First-principles data

Calculations on HgPb₅Se₃Te₃ (No. 156) with TASK yield a directionally averaged hole effective mass (harmonic mean) of 0.287 m0. Calculations on Zn₂AuMgSe₄ (No. 121) ((001) in-plane biaxial strain of +2.4%) with HSE06 yield a lowest zone-centre optic mode frequency (negative when imaginary) of 39.47 cm-1.